Within optB88-vdW//r2SCAN+rVV10, the reaction O-H* + MoO2Cl2 → O-MoOCl2(OH)* on Si0.5Ge0.5(100), with OH on each dimer's Si and H on its Ge, on alternate sides of the row (1.22 nm² cell) (remark: r2SCAN+rVV10 missed its lab check on barriers; a lower, reacted state exists; one random arrangement of the alloy) is found to have an activation barrier (from the adsorbed state) of 0.87 eV. Within RPBE//r2SCAN+rVV10, the reaction C4H12NSi* → CH3* + C3H9NSi* at a full inhibitor layer of bis(dimethylamino)dimethylsilane (bound by SiMe2(NMe2)2 → SiC4H12N* + C2H6N*; 1.3 per nm²) on W(110) (clean surface) (surface cell area 1.48 nm²) (remark: r2SCAN+rVV10 missed its lab check on layers' densities and losses) is found to have an activation barrier of 0.79 eV. The reaction Hf(NMe2)4 → Hf(NMe2)3* + NMe2* (Hf(NMe2)4 = tetrakis(dimethylamido)hafnium) on Ru(10-10) (clean surface) (surface cell area 0.92 nm²) was studied in RPBE//r2SCAN+rVV10 (remark: r2SCAN+rVV10 missed its lab check on barriers; crowded by its periodic images; its electronic state is in doubt; r2SCAN+rVV10's magnetism here may be an artefact), where its activation barrier (from the adsorbed state) equals 0.75 eV and its transition-state energy (relative to the separated reactants) equals 0.07 eV. Within rev-vdW-DF2//r2SCAN+rVV10, the reaction Si-H* + Hf(NEtMe)4 → Si-Hf(NEtMe)3* + HNEtMe (Hf(NEtMe)4 = tetrakis(ethylmethylamido)hafnium) on α-cristobalite SiO2(101) with 4.9 Si-H per nm² (1.63 nm² cell) (remark: r2SCAN+rVV10 missed its lab check on barriers) is found to have an activation barrier (from the adsorbed state) of 1.18 eV and a transition-state energy (relative to the separated reactants) of 0.57 eV. The reaction Ru(chd)(C6H5)* + H2 → RuH(C6H5)(chd·H)* on Cu2O(100) with 5.6 bridging OH per nm² (a model of copper's native oxide), carrying the product of Ru(C6H6)(chd) → C12H13Ru* + H* (by C-H scission, and then H2O leaves to the gas, taking the surface's OH with it) (surface cell area 1.43 nm²) was studied in HSE06-D3(BJ)//r2SCAN+rVV10 (remark: not checked against measurements; a barrierless path may exist; a lower path may exist; the precursor's own reaction is doubtful), where its activation barrier (from the adsorbed state) equals 1.71 eV and its transition-state energy (relative to the separated reactants) equals 1.59 eV. Within rev-vdW-DF2//r2SCAN+rVV10, the reaction C4H10N* → C4H8 + NH2* at a full inhibitor layer of butylamine (bound by BuNH2 → C4H10N* + ½ H2; 5.6 per nm²) on bare TiN(100) slab (surface cell area 1.78 nm²) (remark: r2SCAN+rVV10 missed its lab check on layers' densities and losses) is found to have an activation barrier of 2.38 eV, a reaction energy (to the adsorbed products) of 0.71 eV, a reaction energy (to the separated products) of 1.10 eV and a desorption energy of the gaseous product of 0.39 eV. The reaction Ru(chd)(CO)2* + H2 → RuH(CO)2(chd·H)* (and then RuC8H10O2 leaves to the gas) on β-Si3N4(0001) with 6.0 OH and 6.0 NH per nm², carrying the product of Ru(chd)(CO)3 → Ru(chd)(CO)2* + CO (surface cell area 1.50 nm²) was studied in ωB97M-V//r2SCAN+rVV10 (remark: not checked against measurements; a higher saddle may lie on the way; a lower path may exist; an unconfirmed saddle; the adsorbed and transition states count from slightly different forms of the surface; the reference surface relaxed to a lower form; the saddle may be that of another motion; the slab has a lower form), where its activation barrier (from the adsorbed state) equals 0.84 eV and its largest barrier from a minimum on the path itself equals 1.09 eV. The reaction Mo(NtBu)2(NMe2)* + H2 → MoH(NtBu)(NHtBu)(NMe2)* on amorphous HfO2 with 6.7 OH per nm², carrying the product of O-H* + Mo(NtBu)2(NMe2)2 → O-Mo(NtBu)2(NMe2)* + HNMe2 (2.39 nm² cell) was studied in HSE06-D3(BJ)//r2SCAN+rVV10 (remark: not checked against measurements; one patch of a glass that a learned potential made; other bonds change too; the reference surface relaxed to a lower form), where its activation barrier (from the adsorbed state) equals 1.48 eV, its transition-state energy (relative to the separated reactants) equals 1.38 eV and its reaction energy (from the separated reactants to the adsorbed products) equals 0.00 eV. Within rev-vdW-DF2//r2SCAN+rVV10, the reaction C4H9S* → C4H8 + SH* at a full inhibitor layer of butanethiol (bound by BuSH → C4H9S* + ½ H2; 5.7 per nm²) on Ir(111) (clean surface) (surface cell area 1.59 nm²) (remark: r2SCAN+rVV10 missed its lab check on layers' densities and losses; a structure isn't fully relaxed) is found to have an activation barrier of 1.55 eV. Within optB88-vdW//r2SCAN+rVV10, the reaction O-H* + MoCl5 → O-MoCl4* + HCl at a full inhibitor layer of (dimethylamino)trimethylsilane (bound by SiMe3(NMe2) + H* → SiC3H9* + C2H7N; 3.4 per nm²), less one molecule per cell, on Si(100)-(2×1) surface with one OH and one H per dimer and all OH groups aligned on one side of the row (surface cell area 1.18 nm²) (remark: not checked against measurements; an electron may have moved between the precursor and the surface; its electronic state is in doubt) is found to have an activation barrier (from the adsorbed state) of 1.44 eV. Within rev-vdW-DF2//r2SCAN+rVV10, the reaction O-H* + Ru(cymene)(chd) → O-Ru(cymene)(chd·H)* (Ru(cymene)(chd) = (1,3-cyclohexadiene)(p-cymene)ruthenium) on hydroxylated monoclinic ZrO<sub>2</sub> (-111) surface with a bridging OH density of 4.5 nm⁻² (surface cell area 1.33 nm²) (remark: r2SCAN+rVV10 missed its lab check on barriers; a lower path may exist; the saddle may be that of another motion) is found to have an activation barrier (from the adsorbed state) of 1.09 eV and a transition-state energy (relative to the separated reactants) of 0.14 eV. The reaction Ru(EtCp)* + H2 → RuH(EtCp)* + H* (with that H on an atom that held the fragment) on amorphous MoO3 with 4.1 OH per nm² (a model of molybdenum's native oxide), carrying the product of O-H* + Ru(EtCp)(dmpd) → O-Ru(EtCp)* + Hdmpd (surface cell area 1.46 nm²) was studied in HSE06-D3(BJ)//r2SCAN+rVV10 (remark: not checked against measurements; from a constrained structure, not a true saddle; one patch of a glass that a learned potential made; the precursor's own reaction is doubtful), where its activation barrier (from the adsorbed state) equals 0.67 eV and its transition-state energy (relative to the separated reactants) equals 0.55 eV. Within r2SCAN+rVV10, the reaction Si(NCO)4 → Si(NCO)3* + NCO* on Cu(111) (clean surface) (surface cell area 0.88 nm²) (remark: this method missed its lab check on barriers; a higher saddle may lie on the way; an unconfirmed saddle) is found to have an activation barrier (from the adsorbed state) of 1.08 eV and a transition-state energy (relative to the separated reactants) of 0.28 eV. The reaction Ru(acac)3 → Ru(acac)2* + acac* (Ru(acac)3 = tris(acetylacetonato)ruthenium) on distorted cubic TaN(100), bare (surface cell area 1.54 nm²) was studied in optB88-vdW//r2SCAN+rVV10 (remark: r2SCAN+rVV10 missed its lab check on barriers; crowded by its periodic images; from a constrained structure, not a true saddle; its electronic state is in doubt; the adsorbed molecule has a nearly broken bond; the ideal slab's distortion is peculiar to this cell), where its activation barrier (from the adsorbed state) equals 0.67 eV. The reaction AlCl3 → AlCl* + Cl* + Cl* (in which further bonds part too) on Mo(110) (clean surface) (surface cell area 1.12 nm²) was studied in r2SCAN+rVV10 (remark: this method missed its lab check on barriers; the saddle may be that of another motion), where its activation barrier (from the adsorbed state) equals 0.19 eV and its transition-state energy (relative to the separated reactants) equals -2.69 eV. Within optB88-vdW//r2SCAN+rVV10, the reaction O-H* + Ru(EtCp)2 → O-Ru(EtCp)* + EtCpH (Ru(EtCp)2 = bis(ethylcyclopentadienyl)ruthenium) on GaN(0001) with 0.75 ML OH + 0.25 ML H<sub>2</sub>O on the surface Ga atoms (surface cell area 1.05 nm²) (remark: r2SCAN+rVV10 missed its lab check on barriers; a lower path may exist; the polar slab has an unscreened field; the slab has a lower form) is found to have an activation barrier (from the adsorbed state) of 2.27 eV and a transition-state energy (relative to the separated reactants) of 1.27 eV. The reaction Mo(MeCp)(CO)2(NO) → Mo(MeCp)(CO)(NO)* + CO (Mo(MeCp)(CO)2(NO) = dicarbonyl(methylcyclopentadienyl)(nitrosyl)molybdenum) on a-WO<sub>3</sub> with 4.1 OH/nm² (W native oxide model) (surface cell area 1.46 nm²) was studied in HSE06-D3(BJ)//r2SCAN+rVV10 (remark: r2SCAN+rVV10 missed its lab check on barriers; a lower path may exist; its electronic state is in doubt; one patch of a glass that a learned potential made), where its activation barrier (from the adsorbed state) equals 1.39 eV and its transition-state energy (relative to the separated reactants) equals 0.64 eV. Within HSE06-D3(BJ)//r2SCAN+rVV10, the reaction F* + Hf(MeCp)2Me(OMe) → OMe* + Hf(MeCp)2MeF (Hf(MeCp)2Me(OMe) = methoxo(methyl)bis(methylcyclopentadienyl)hafnium) on Al<sub>2</sub>O<sub>3</sub> (amorphous, 7.2 surface F per nm²) (surface cell area 2.22 nm²) (remark: r2SCAN+rVV10 missed its lab check on barriers; a higher saddle may lie on the way; one patch of a glass that a learned potential made; the slab has a lower form) is found to have an activation barrier (from the adsorbed state) of 1.24 eV and a transition-state energy (relative to the separated reactants) of -1.08 eV.